Crystal	Symmetry	System	Theory	Electron work function [eV]
cubic GaNiFeMn (110) surface	F-43m, no. 216	t_film = 4.0 Å	HSE06	4.06